Computed values

GGA-PBE predicts that hafnium(IV) oxide in Pca2$_1$, no. 29 has a longest Hf–X distance (X = first-shell neighbor) of 2.266 Å. GGA-PBE predicts that HfZr$_3$O$_8$ in Amm2, no. 38 (under uniaxial strain of +0.75% in the [010] direction) has a longest Hf–X distance (X = first-shell neighbor) of 2.080 Å and a mean transverse normal strain of -0.260 %.